First-principles data

| Compound | Space group | Method | Formation energy [eV/atom] | observed |
|---|---|---|---|---|
| ordered Zn0.5Cd0.5Cl2 | P2221 | GGA-PBEsol | -1.13 | - |
| Y10ZnIn | I4/mmm | r²SCAN+rVV10 | -0.14 | - |
| TiRh | Cmcm | MACE-MPA-0 (machine-learned potential) | -0.77 | TiRh (phase not stated): formation enthalpy -143 kJ/mol (calorimetry at 1400 K, high-temperature mixing calorimetry) |
| BaHBrCl | Pm | r²SCAN+D4 | -2.14 | - |